First-principles data

SrNi2TeO6 (R3) was studied in r2SCAN+U, where its isochoric specific heat at 298 K equals 0.449 J/(g K).
Within r2SCAN+U, monoclinic TiCaF$_{5}$ (C2/c) is found to have an isochoric specific heat at 298 K of 0.806 J/(g K).
Within r2SCAN, orthorhombic Na$_{3}$GdC$_{3}$O$_{9}$ (Ama2) is found to have an isochoric specific heat at 298 K of 0.650 J/(g K).
Within r2SCAN+rVV10, tetragonal BiMgK (P4/nmm) is found to have an isochoric specific heat at 298 K of 0.265 J/(g K).
Within r2SCAN, monoclinic ScBiO$_{4}$ (P2/c) is found to have an isochoric specific heat at 298 K of 0.365 J/(g K).
Ni3(PO4)2·8H2O (C2/m) was studied in r2SCAN+U+rVV10, where its isochoric specific heat at 298 K equals 0.897 J/(g K).
tetragonal Zn$_{2}$GeSiN$_{4}$ (I-4) was studied in r2SCAN, where its isochoric specific heat at 298 K equals 0.462 J/(g K).
Within r2SCAN, monoclinic Sc$_{2}$S$_{3}$ (C2/c) is found to have an isochoric specific heat at 298 K of 0.602 J/(g K).